Formula, Case, Method, Remark, "q_Ga (IAO, ground state) [e]"
bilayer of a-HfO2 on top of a-InGaZn4O7, Ga atom (bonded to 3 O at 1.85 to 1.88 Å and 1 N at 1.96 Å; bonded to the added N; 0.3 Å into the amorphous InGaZn4O7 from the interface) at an O vacancy with added N (charge +2; spin moment 1 μB; 0.6 Å into the amorphous HfO2 from the interface) in a stack, HSE06 hybrid DFT, one small model of the interface; includes a wider rearrangement of the stack, 0.88
Al2O3/Al0.25Ga0.75N(0001), Ga atom (bonded to 4 N at 1.94 to 1.96 Å; 1.9 Å from the defect's centre; 1.6 Å into the Al0.25Ga0.75N from the interface at the N face (000-1) of Al0.25Ga0.75N) at an N dangling bond (backed by three Ga) (charge 0; spin moment 1 μB; 1.2 Å into the Al0.25Ga0.75N from the interface at the N face (000-1) of Al0.25Ga0.75N) in a stack, HSE06 hybrid DFT, one small model of the interface; the glass has partly ordered, 0.86
bilayer of a-Al2O3 on top of a-InGaZnO4, Ga atom (bonded to 4 O at 1.82 to 1.90 Å; 3.4 Å from the defect's centre; 1.2 Å into the amorphous InGaZnO4 from the interface) at an O vacancy with added H (charge +3; 0.4 Å into the amorphous InGaZnO4 from the interface) in a stack, HSE06 hybrid DFT, one small model of the interface; includes a wider rearrangement of the stack; an unsure alignment; atoms move off their sites; the passivant doesn't stay bonded at the defect, 1.09